{"formula": "ordered Rb₀.₅Li₀.₅Cl", "sg": "Cmcm, No. 63", "case": "(100) surface, 8.2-Å-thick slab", "xc": "HSEsol", "ionization potential [eV]": 7.37}
{"formula": "Bi₂Sb₂TeSe₅", "case": "2D sheet", "xc": "PBEsol+D3", "ionization potential [eV]": 5.48}
{"formula": "NpCl₃", "sg": "P6₃/m, No. 176", "case": "(0001) surface, 6.3-Å-thick slab", "xc": "HSEsol", "ionization potential [eV]": 5.68}
{"formula": "ordered Cd₀.₈Hg₀.₂Se", "sg": "I4̄m2, No. 119", "case": "(100) surface, 4.3-Å-thick slab", "xc": "HSEsol", "ionization potential [eV]": 6.21}
{"formula": "Mg₃WO₆", "sg": "P2₁/c, No. 14", "case": "(010) surface, 10.6-Å-thick slab", "xc": "PBEsol", "ionization potential [eV]": 5.86}
{"formula": "HfZrSnS6", "case": "sheet", "xc": "HSEsol", "ionization potential [eV]": 7.25}
{"formula": "HfTeH2", "sg": "R3m", "case": "(11-20) surface, 10.6 Å film", "xc": "LAK", "ionization potential [eV]": 4.91}
{"formula": "CuBiSF₂", "sg": "Cmcm, No. 63", "case": "(100) surface, 3.8-Å-thick slab", "xc": "PBEsol", "ionization potential [eV]": 5.75}
{"formula": "ordered In₀.₂Ga₀.₈Sb", "sg": "I4̄, No. 82", "case": "(100) surface, 4.9-Å-thick slab", "xc": "r2SCAN", "ionization potential [eV]": 4.46}
{"formula": "hexagonal YH₃O₃", "case": "(0001) surface, 8.7-Å-thick slab", "xc": "HSE06", "ionization potential [eV]": 6.44}
{"formula": "SrLaCuTe₃", "sg": "P2₁/m, No. 11", "case": "(010) surface, 6.6-Å-thick slab", "xc": "WC", "ionization potential [eV]": 4.21}
{"formula": "ordered AgCl₀.₅Br₀.₅", "sg": "Fmm2, No. 42", "case": "(010) surface, 11.8-Å-thick slab", "xc": "r2SCAN", "ionization potential [eV]": 6.39}